| Formula | Case | Method | Remark | Rough partial volume of F [Å³] | Largest displacement of a host atom (one of Al) [Å] |
|---|---|---|---|---|---|
| additional F atom in a-Ti37Al27C36 | one cell, ground-state site, nearby Al at 1.77, 1.81 and 2.56 Å | DFT (r2SCAN) | a learned potential made the glass | 5.3 | 0.72 |